Simulation summary

- Ba2ScInS5 (Cmc21): r2SCAN+rVV10 gap slope with pressure -51.5 meV/GPa, computed gap slope with log volume 2.42 eV, computed least direct gap slope with log volume 1.07 eV, hydrostatic bulk modulus 47.0 GPa
- La2Ni3CuSi4 (P-4m2): r2SCAN shear modulus 70.6 GPa, Young's modulus 179 GPa, Poisson ratio 0.27, density 6.42 g/cm³, hydrostatic bulk modulus 127 GPa, universal anisotropy index 0.48
- Zr₂B₃ (Cmcm): r2SCAN elastic constant (C11) 401 GPa, elastic constant (C12) 119 GPa, elastic constant (C13) 90.3 GPa, elastic constant (C22) 412 GPa, elastic constant (C23) 72.7 GPa, elastic constant (C33) 497 GPa
- Hf2RhCu (P4/mmm): r2SCAN interband ε2 (0.5 eV) 52, interband ε2 (0.75 eV) 42, interband ε2 (1 eV) 34, interband ε2 (1.25 eV) 23, interband ε2 (1.5 eV) 20, interband ε2 (2 eV) 13